Ga6AuRu5(001) (Immm, orthorhombic), 6.4 Å film; r2SCAN meta-GGA; surface energy 1.87 J/m2
TiNiAl2 (P3m1), neutral Al-on-Ti antisite, 36-atom cell, from the pure elements; DFT (PBEsol); formation energy -0.45 eV
AuPd3 (I4/mmm, tetragonal), neutral Au on the Pd site (Au_{Pd}) (site 1 of 2), 32-atom cell, Au-rich; PET-MAD-S 1.6 (machine-learned potential); formation energy -0.12 eV
GaAg2Ca(11-20) (R-3m, rhombohedral), 11.3 Å film; HSE06 hybrid DFT; density of states within about 0.2 eV of the Fermi level 0.468 states/eV per atom